Computed values

Compound, Space group, System, Method, Result
LaNbO4(10-2) surface, P21/c, -, r2SCAN+rVV10, surface energy σ 1.10 J m-2
Ni2Tl3, P-3m1, -, r2SCAN, net spin moment 0.00 μ_B/atom
MgMo9Zn7Al18Ge, P1, (100) surface, r2SCAN, surface energy σ 1.53 J m-2
CuMoO4-III, -, neutral O vacancy (V_O), r2SCAN, change in total supercell magnetisation on introducing a vacancy 0.76 Bohr magnetons